Compound	System	Method	Remark	P-In bond length of the newly formed bond in the product [Å]	H-In bond length of the newly formed bond in the product [Å]
bare InN(0001)-2×2 surface with In adatoms	reaction PH3(g) → PH2* + H* (dissociative adsorption; PH2 goes to the In rest atom and H to the In adatom) at an adatom and the nearest rest atom (bare In and bare In), 1.30 nm² cell	r2SCAN+rVV10	its electronic state is in doubt	2.55	2.03